Calculated properties

- low-density amorphous InGaZnO$_4$ (mass density 5.53 g/cm³) containing an O_i defect, at a site where it rests at charge 0 as a peroxide ion, with O bonded to Ga at 1.87 Å, Zn at 1.95 Å, and O bonded to Zn at 1.96 Å, Zn at 2.19 Å: HISS (remark: a learned potential made the glass; not checked against measurements, and a related check on crystals missed; a single hole may be bound too weakly; one site in one model; includes a lasting rearrangement of the glass) effective U parameter (correlation energy) 0.50 eV